Calculations on an interstitial sodium atom in 3C-SiC (q = +1, defect density 1×10²⁰ cm⁻³, without phonon-carrier scattering) with PBEsol (partly with r²SCAN force constants) + T-matrix and Boltzmann transport (remark: the same calculation in r2SCAN missed its lab check on dopants that give free carriers; the defect's scattering is probably a little low; may not be converged in the phonon mesh) yield a κph at T = 200 K of 402 W/(m·K), a κph at T = 400 K of 190 W/(m·K) and a κph at T = 600 K of 130 W/(m·K).